tetragonal GeO<sub>2</sub>, N<sub>O</sub>, 1 in every 16 substituted / PBEsol+D3 / net spin magnetisation per cell: 1 μ_B / largest on-site spin moment: 0.812 μ_B
Al<sub>4</sub>As<sub>3</sub>P (space group P-43m), V<sub>Al</sub><sup>0</sup>, calculated in a cell of 32 atoms / TPSS (remark: doubtful: the moment doesn't fit the electron count, so bands are partly filled on this k-mesh) / net spin magnetisation per cell: 1.914 μ_B / largest on-site spin moment: 0.219 μ_B
InAlS3 (space group P63/mmc), Sn substituting for In, 12.5% Sn / DFT (PBEsol) (remark: doubtful: the moment doesn't fit the electron count, so bands are partly filled on this k-mesh) / net spin magnetisation per cell: 0.555 μ_B / largest on-site spin moment: 0.095 μ_B
Ge<sub>5</sub>SiN<sub>8</sub> (space group R-3m), Al<sub>Ge</sub> (4-fold site), 1 in every 10 substituted / DFT (PBEsol) (remark: doubtful) / net spin magnetisation per cell: 0.199 μ_B / largest on-site spin moment: 0.027 μ_B
Zn<sub>3</sub>Si<sub>2</sub>GeN<sub>6</sub> (space group P31m), Ga<sub>Si</sub>, 1 in every 6 substituted / SCAN (remark: doubtful: the moment doesn't fit the electron count, so bands are partly filled on this k-mesh) / net spin magnetisation per cell: 0.702 μ_B / largest on-site spin moment: 0.125 μ_B
AuAgTe<sub>4</sub> (space group P2/c), Mn<sub>Ag</sub>, 1 in every 4 substituted / DFT (PBEsol) (remark: doubtful: the moment doesn't fit the electron count, so bands are partly filled on this k-mesh) / net spin magnetisation per cell: 2.878 μ_B / largest on-site spin moment: 2.768 μ_B
cubic BaCl<sub>2</sub> (space group Fm-3m), Y<sub>Ba</sub>, 1 in every 8 substituted / r2SCAN meta-GGA / net spin magnetisation per cell: 0.997 μ_B / largest on-site spin moment: 0.661 μ_B
GaAl2N3 (space group Cm), neutral Ga vacancy (site 2 of 2), 24-atom cell / DFT (PBE) / net spin magnetisation per cell: 3 μ_B / largest on-site spin moment: 0.493 μ_B
Li<sub>2</sub>Si<sub>2</sub>O<sub>5</sub> (space group P2), vanadium-on-silicon substitution, 1 in every 8 substituted / DFT (PBE) / net spin magnetisation per cell: 1 μ_B / largest on-site spin moment: 0.925 μ_B
chalcopyrite LiInTe<sub>2</sub> (space group I-42d), V<sub>Li</sub><sup>0</sup>, calculated in a cell of 32 atoms / DFT-LDA (remark: doubtful) / net spin magnetisation per cell: 0.012 μ_B / largest on-site spin moment: 0.001 μ_B
MgZn5O6 (space group R3), neutral Zn vacancy (site 1 of 3), 24-atom cell / DFT (PBE) / net spin magnetisation per cell: 1.922 μ_B / largest on-site spin moment: 0.340 μ_B
GeSi<sub>3</sub> (space group R3m), V<sub>Si</sub><sup>0</sup> (next to 3 Ge and 1 Si), +1% equibiaxial strain in (0001) ∥ cubic {111}, supercell size: 52 atoms / DFT (PBE) (remark: doubtful) / net spin magnetisation per cell: 0.000 μ_B
HgMg<sub>4</sub>ZnS<sub>4</sub>Se<sub>2</sub> (space group Cm), Bi<sub>S</sub> (site 1 of 4), 1 in every 8 substituted / r2SCAN meta-GGA / net spin magnetisation per cell: 1 μ_B / largest on-site spin moment: 0.200 μ_B
Hf<sub>3</sub>ZrO<sub>8</sub> (space group P-4m2), Ta<sub>Hf</sub> (site 1 of 2), 8.33% Ta doping / r2SCAN meta-GGA / net spin magnetisation per cell: 0.998 μ_B / largest on-site spin moment: 0.719 μ_B
Al<sub>2</sub>PAs (space group R3m), V<sub>Al</sub><sup>0</sup> (next to 1 As and 3 P), calculated in a cell of 28 atoms / WC (remark: doubtful: the moment doesn't fit the electron count, so bands are partly filled on this k-mesh) / net spin magnetisation per cell: 1.667 μ_B / largest on-site spin moment: 0.140 μ_B
LuScTa<sub>2</sub>O<sub>8</sub> (space group P2), Ir<sub>Ta</sub> (site 1 of 2), 1 in every 4 substituted / DFT (PBEsol) / net spin magnetisation per cell: 2 μ_B / largest on-site spin moment: 1.071 μ_B